| compound | space group | functional | electronic DOS in a window of about ±0.2 eV centered on the Fermi energy [states/eV per atom] |
|---|---|---|---|
| ZnAl | Cm, No. 8 | DFT-PBEsol | 0.315 |